| Crystal | Space group | Case | Functional | Remark | Fermi contact term for ⁶⁹Ga [MHz] | ⁶⁹Ga anisotropic hyperfine parameter b (A∥ = a + 2b) [MHz] |
|---|---|---|---|---|---|---|
| wurtzite gallium nitride | P63mc | native nitrogen interstitial paired with a substitutional manganese impurity at the gallium site, charge 0, spin 5/2, about C1 symmetry, nucleus: Ga with 4 N at 1.92 to 1.96 Å, 3.13 Å from the atom with the most spin | r²SCAN on HSE06 geometries | a state with opposed spins is lower; not HSE06's ground state; the isotropic part lacks core polarization; in a test radical the isotropic part was over 25% off the all-electron value | 13.0 | 0.77 |